DFT results

Q: What does r2SCAN-L give for orthorhombic LaAgPt2Al2 [#66] (remark: doubtful: the cell and its end members may not have kept one structure)?
A: The energy of mixing ΔE_mix (reference states: LaAg3Al2 and LaPt3Al2, both in space group P6/mmm) is 21.15 meV per atom.